Simulation summary

- K4NiFe2O6 (C2/m): PBE+U ΔE<sub>f</sub> -1.55 eV per atom